Calculated properties

Task: estimate the r2SCAN+U result for orthorhombic nickel metavanadate (NiV₂O₆) [Pbam].
Answer: theoretical smallest valence-to-conduction band separation at the same k-point 2.21 eV

Task: estimate the HSE result for tetragonal aluminium phosphide (AlP) [P4/nmm].
Answer: theoretical smallest valence-to-conduction band separation at the same k-point 1.36 eV
Experiment gives AlP (F-43m) a smallest direct gap of 3.62 eV.

Q: What does r²SCAN give for rhombohedral thorium pyrophosphate (ThP₂O₇) [R3̄]?
A: The theoretical smallest valence-to-conduction band separation at the same k-point is 5.93 eV.

Task: estimate the HSE result for rhombohedral ZnLi₂F₄ [R3̄].
Answer: theoretical smallest valence-to-conduction band separation at the same k-point 7.70 eV

Task: estimate the HSE result for triclinic Na₁₇Li₃H₂(CH₃)₂(CN₂)₈ [P1].
Answer: theoretical smallest valence-to-conduction band separation at the same k-point 4.97 eV

Task: estimate the HSE result for hexagonal AlSb₃ [P6₃mc].
Answer: theoretical smallest valence-to-conduction band separation at the same k-point 1.21 eV and theoretical energy gap including spin-orbit interaction 1.03 eV

Q: What does HSE give for rhombohedral Zn₃SeO₆ [R3̄]?
A: The theoretical smallest valence-to-conduction band separation at the same k-point is 3.20 eV and the theoretical energy gap including spin-orbit interaction is 3.02 eV.

Q: What does HSE give for tetragonal Zn₂₄Se₆S₁₇ [I4̄m2]?
A: The theoretical smallest valence-to-conduction band separation at the same k-point is 2.62 eV.

Task: estimate the HSEsol result for monoclinic Hg₃TeS₂ [Cc].
Answer: theoretical smallest valence-to-conduction band separation at the same k-point 0.06 eV, density 7.92 g cm⁻³ and formation energy ΔEcp relative to the most competing phases 20 meV per atom

Q: What does HSE give for alpha-yttrium pyrosilicate [P1̄]?
A: The theoretical smallest valence-to-conduction band separation at the same k-point is 6.68 eV and the theoretical energy gap including spin-orbit interaction is 6.54 eV.

Task: estimate the HSE result for monoclinic Zr₆Bi₂O₁₅ [P2₁].
Answer: theoretical smallest valence-to-conduction band separation at the same k-point 3.63 eV

Task: estimate the r²SCAN result for La3Ga3Al2HfO14 [P321].
Answer: theoretical smallest valence-to-conduction band separation at the same k-point 4.99 eV